crystal	space group	case	functional	remark	result
[ZrCl5(H2O)]− in water	-	octahedral, S = 0	B3LYP-D4/C-PCM with no outer waters	-	highest harmonic frequency 3809 cm-1
amorphous mixed oxide of indium, gallium and zinc in the atomic proportions 2:3:1	-	O atom (bonded to 3 In and 1 Zn at 2.00 to 2.23 Å), defect-free, melt-quenched sample 1	HSE06 on r2SCAN geometries	such values missed their lab check; a learned potential made the glass	C_Q (e²qQ/h) of ¹⁷O 2.64 MHz
amorphous form of InGaZnO4	-	In atom (bonded to 5 O; 3.41 Å from the defect) at an O vacancy holding one H (charge +1; as H on metal; the missing O was bonded to 2 Ga and 1 Zn; nearest metals Zn at 2.2 Å, Ga at 2.2 Å, Ga at 2.4 Å, Zn at 2.8 Å and Ga at 3.2 Å)	HSE06 on r2SCAN geometries	such values missed their lab check, which had only other elements; a learned potential made the glass	¹¹⁵In NQCC (C_Q) 163 MHz
hexagonal lanthanum(III) oxide	-	H–O complex (H_i–O_i), lowest formation energy configuration for each q	DD-r2SCAN	not checked against measurements	defect relaxation volume in charge state -1 at E_F = E_VBM 25.0 Å^3; relaxation volume for q = -1, E_F at the CBM 24.5 Å^3; rate of change of the formation energy with equibiaxial tensile strain in (001), charge -1, Fermi level at the top of the valence band -118 meV/%; rate of change of the formation energy with uniaxial-stress tensile strain along [100], q = -1, Fermi energy at the valence band edge, lowest value over orientations -52 meV/%; upper limit over orientations of the formation energy vs. tensile strain slope, uniaxial stress along [100], charge -1, Fermi energy at the valence band edge 37 meV/%
periclase (magnesia)	-	C interstitial (C_i)	DFT-r2SCAN	this charge state isn't settled	Bader charge of the C atom in charge state +4 1.83 e; Bader charge of the C atom in charge state +1 0.28 e; Bader charge of the C atom in charge state 0 -0.34 e; Bader charge of the C atom in charge state -1 -1.07 e; Bader charge of the C atom in charge state -2 -1.78 e
isolated neutral Ge–Rb atom pair	-	lab energies for Ge on stationary Rb, classical scattering off the repulsive wall of the lowest electronic state found	scalar-relativistic r2SCAN	not checked against measurements	elastic stopping cross section at 185 eV 405 eV Å²; elastic stopping cross section at 555 eV 725 eV Å²; elastic stopping cross section at 1850 eV 1310 eV Å²; elastic stopping cross section at 5549 eV 2060 eV Å²
reaction Ru(C6H6)(tmm)* + O* → Ru(tmm)* + cyclo[CH(O)CHCHCHCHCH]* on Ru(0001)	-	tmm: trimethylenemethane	rev-vdW-DF2	this method missed its lab check; only an estimate, as no saddle converged	ΔE‡ from the separately adsorbed reactants 1.44 eV
cubic indium sesquioxide	-	N–H complex (N_O–H_i), charge +1, spin 1/2, about C1 symmetry, nucleus: In with 5 O at 2.14 to 2.32 Å and 1 N at 2.15 Å, 2.15 Å from the atom with the most spin	PBEsol on HSE06 geometries	this charge is never the stable one; the sign means little, as η is near 1	NQCC of ¹¹⁵In -210 MHz
clean (100) surface of TiN	-	C atom (in C5H2F5O2; bonded to 3 F and C) of reacted hexafluoroacetylacetone (enol) (split into C5H2F5O2 (on Ti) and F (on Ti)), adsorbed at a surface density of 0.86 × 10¹⁴ per cm²	r2SCAN ΔSCF on r2SCAN+rVV10 geometries	not checked against measurements; other products may be lower	core-level C 1s binding-energy shift (relative to C bonded to 3 F and C in gaseous Hhfac, 1.32, 1.34, 1.35 and 1.54 Å from its heavy neighbours, after adding the adsorbate-free surface's work function) -3.80 eV; initial-state part of the C 1s shift (relative to C bonded to 3 F and C in gaseous Hhfac, 1.32, 1.34, 1.35 and 1.54 Å from its heavy neighbours, after adding the adsorbate-free surface's work function) -1.12 eV; final-state (screening) part of the C 1s shift (relative to C bonded to 3 F and C in gaseous Hhfac, 1.32, 1.34, 1.35 and 1.54 Å from its heavy neighbours, after adding the adsorbate-free surface's work function) -2.68 eV
Si(100)-(2×1)-H phase with all dimers doubly occupied as H–Si–Si–H	-	band of the antisymmetric C-H stretch of CH2 bonded to C and N (one mode per cell) at the reacting site after the step Si-H* + Hf(NEtMe)4 → Si-Hf(NEtMe)3* + HNEtMe, computational cell 1.2 nm² in area	DFT-PBEsol	the product may have lower forms	harmonic frequency 2865 cm-1
aqueous conversion of [HfF2(OH)2(H2O)2] (octahedral, singlet) to [HfF2(OH)2(H2O)4] (dodecahedral, singlet)	-	reaction balanced with liquid water	ωB97M-V/SMD//B3LYP-D4 with 12 explicit outer waters and a learned potential's vibrations	not checked against measurements; unsure by about 10 kJ/mol	standard Gibbs energy change at 25 °C 26.0 kJ/mol
the reaction AlH3Cl* + MoCl3* → MoHCl3* + AlH2Cl* on Mo(110)	-	-	r2SCAN+rVV10//rev-vdW-DF2	this method puts whole depositions too far uphill; a bond is so stretched that an adsorbate may be little more than its pieces	energy of reaction with all species adsorbed separately -1.07 eV
alpha-aluminium oxide	R-3c	aluminum monovacancy (V_Al), -3 charge state, 1 × 10²⁰ defects per cm³, at 300 K within the relaxation time approximation, excluding scattering by free carriers	PBEsol (partly with r2SCAN force constants) + T-matrix and Boltzmann transport	the same calculation in r2SCAN missed its lab check on dopants that give free carriers; the defect's scattering is probably a little low; the change in the bonds probably reaches beyond the atoms calculated; a lower structure may have been missed; this charge state may not be the stable one	upper cutoff frequency for 50% of the cumulative phonon thermal conductivity 3.8 THz; mean free path below which phonons carry 50% of the heat 58 nm
amorphous In-Ga-Zn oxide (In:Ga:Zn = 4:1:1)	-	In atom (bonded to 4 O at 2.05 to 2.10 Å), defect-free, quenched sample 3	LAK on r2SCAN geometries	such values missed their lab check, which had only other elements; a learned potential made the glass	¹¹⁵In NQCC (C_Q) 63 MHz
layered hexagonal (held flat) Al0.67Sc0.33N with Ca on 4.17% of the cation sites and O on 4.17% of the anion sites	-	stress-free, one quasi-random Al30Sc16Ca2N46O2 cell	r2SCAN+rVV10	-	unit-cell volume per cation site 22.32 Å^3; axial ratio c/a 1.259
the gas-phase reaction TiF(OH)3 → Ti(OH)3 + F	-	-	a collision-limit estimate on r2SCAN-D4//PBE0-D3(BJ)	not checked against measurements	upper-limit estimate of log10(k_∞ / s⁻¹) at T = 200 °C -47.5; upper-limit estimate of log10(k_∞ / s⁻¹) at T = 300 °C -36.2; upper-limit estimate of log10(k_∞ / s⁻¹) at T = 400 °C -28.3
LiPdH	P4/mmm	at the r2SCAN equilibrium geometry	HSE06 + Boltzmann transport with a constant mean free path	not checked against measurements	transverse orbital magnetoresistance ratio averaged over three axes for field times mean free path of 100 T nm 0.19 %; transverse orbital magnetoresistance ratio averaged over three axes for field times mean free path of 1000 T nm 9.2 %; orbital Δρ/ρ (B ∥ I, three-axis average, Bℓ = 100 T nm) 0.018 %; orbital Δρ/ρ (B ∥ I, three-axis average, Bℓ = 1000 T nm) 0.83 %
CH2N adsorbed on Si-terminated tetragonal MoSi2(112)	-	-	rev-vdW-DF2	-	net Bader charge of the adsorbate -1.97 e; change in work function due to adsorption of one adsorbate per 1.24 nm² -0.20 eV; ω_max of the adsorbate (harmonic) 2980 cm-1
HfO2	Pca21	Ti on Hf's site	DFT-HSE06	this method missed its lab check	lowest stable charge state q -2 e
a free-standing (001) film of 6 cation layers cut from polar orthorhombic (Pca21) Hf0.5Zr0.5O2	-	polar axis c, Hf and Zr in alternate planes, with 2 HCl taken up on each face per 26 Å² cell, faces named by its polarization as cut	r2SCAN+rVV10	not checked against measurements; the film left that phase as it relaxed, and what it became depends on the search	cation layer 1 effective coordination number (layers numbered from the +P face) 6.7; cation layer 2 effective coordination number (layers numbered from the +P face) 6.9; cation layer 3 effective coordination number (layers numbered from the +P face) 6.8; cation layer 4 effective coordination number (layers numbered from the +P face) 6.8; cation layer 5 effective coordination number (layers numbered from the +P face) 6.9; cation layer 6 effective coordination number (layers numbered from the +P face) 6.7
wurtzite CoO(0001) with 5.7 bridging OH per nm² (a model of cobalt's native oxide)	-	reaction MoOF4 → MoOF3* + F*, 1.40 nm² cell	r2SCAN+rVV10	not checked against measurements; other bonds change too	reaction energy from the separated reactants to the adsorbed products -2.85 eV
splitting of CCHCHCHCCHCHC* into CHCHCHC* and CCHCHC* on the (111) face of rhodium with preadsorbed nitrogen at 4.0 × 10¹⁴ cm⁻²	-	slab area 1.01 × 10⁻¹⁴ cm² per cell	optB88-vdW//rev-vdW-DF2	the same calculation in rev-vdW-DF2 missed its lab check on clean surfaces' barriers; the layer rearranges into a higher form than its reference, and a lower one may exist	barrier height from the adsorbed reactant to the transition state 1.38 eV; E_a of the reverse step, with the products adsorbed apart as the reference 0.86 eV; transition-state energy relative to that on the clean surface, both referenced to the gas phase 1.00 eV
the gas-phase dissociative electron attachment e⁻ + CH2=C=O → CH2C⁻ + O	-	parent molecule: ketene	r2SCAN-D4//ωB97X-D3(BJ)	not checked against measurements	E_th (thermochemical, 0 K) 6.85 eV
gas-phase dissociative ionization e⁻ + Mo(EtCp)(CO)2(NO) → Mo(EtCp)(CO)(NO)⁺ + CO + 2 e⁻	-	-	ωB97M-V//ωB97X-D3(BJ)	not checked against measurements; far from the other functionals; the double hybrid and the other functionals disagree	E_th (thermochemical, 0 K) 8.67 eV
Ge–Si oxidation reaction between HO2⁻ and the Ge(SiH3)(OH)2–SiH3 molecular cluster model of SiGe in aqueous solution	-	with 6 extra water molecules treated explicitly, 1 mol L⁻¹ etchant, oxidation via a multistep mechanism	ωB97M-V/SMD//B3LYP-D4	this method missed its lab check; ωB97M-V's barriers for Ge and SiGe are far above those from measured etch rates	ΔG‡(25 °C, largest rise from reactants or any earlier minimum) 20.0 kJ/mol; base-10 logarithm of the per-bond Eyring rate in s⁻¹ at 25 °C and an etchant concentration of 1 mol L⁻¹ 9.3; log_10 of the second-order transition-state theory rate constant per bond in M⁻¹ s⁻¹ (25 °C, dilute limit) 9.3
otherwise uncovered Si(001)-2×1 surface, one As atom buried just below the reacting site	-	reaction H* + H* → H2(g) (recombinative desorption) at the two atoms of one dimer (Si-H and Si-H), slab model with a 2.36 nm² lateral cell	RPBE//r2SCAN+rVV10	not checked against measurements	reaction energy including product desorption 1.69 eV; reaction energy with products still adsorbed 1.72 eV; desorption energy E_des (gaseous product) -0.03 eV
an isolated pair of neutral Ca and Ni atoms	-	lowest electronic state found, relative to the separate atoms	scalar-relativistic LDA	not checked against measurements	interatomic potential at 0.2 Å 10441.2 eV; interatomic potential at 0.25 Å 6416.8 eV; interatomic potential at 0.3 Å 4111.7 eV; interatomic potential at 0.35 Å 2760.5 eV; interatomic potential at 0.4 Å 1941.2 eV; interatomic potential at 0.45 Å 1416.5 eV
[Co(C3H10N2)(H2O)4]2+ (solvent: water)	-	octahedral, quartet, ligand bound by 2 amine N; ligand, in any protonation state: 1,3-diaminopropane	ωB97M-V/SMD//B3LYP-D4 with no outer waters	-	lowest Wiberg bond order from Co to the ligand's amine N 0.22; highest Wiberg bond order from Co to the ligand's amine N 0.23; WBI(Co–OH₂) 0.14
4H-SiC	P63mc	Ru on C's site, 4H polytype, quasi-cubic (k) C site, neutral	r2SCAN + T-matrix	not checked against measurements	resonant frequency of phonon–defect scattering 2.5 THz
wurtzite AlN with Li on 12.5% of the cation sites and Ta on 12.5% of the cation sites	-	stress-free, one quasi-random Al36Li6Ta6N48 cell	DFT-HSE06	the same calculation in r2SCAN+rVV10 missed its lab check	electromechanical coupling coefficient k_t² 10.2 %
organosilicate glass (SiCOH) with CH3/Si = 1/3 (Si30C10O55H30 model)	-	reaction Si-O + HF → Si-F + H-O of one molecule with one Si-O bond, one bond selected for low E_TS, r = 1.64 Å, θ(Si–O–Si) = 124°, nearest neighbors of attacked Si: 3 O and 1 C, of leaving O: 2 Si	r2SCAN+rVV10	this method missed its lab check on reaction energies; the glass is a bond-switching model	reaction Gibbs energy at 25 °C and 1 bar partial pressure of each gas -0.09 eV; reaction Gibbs energy at 400 °C and 1 bar partial pressure of each gas 0.44 eV; reaction Gibbs energy at 900 °C and 1 bar partial pressure of each gas 1.11 eV
Si32C16O48H32 model of organosilicate glass (SiCOH) in which one bridge in four is CH2	-	one NO molecule, site: one cell's bottleneck, ring: 8 Si, 2 C, 6 O, center to nearest atom of undisturbed glass: 1.35 Å, shortest contact: O–H 2.33 Å	r2SCAN+rVV10	the glass is a bond-switching model; the search can miss sites where the gas takes an electron or reacts	hop length d over the migration barrier 5.8 angstrom; greatest start-to-end displacement of an atom of the glass matrix in the activated hop 1.1 angstrom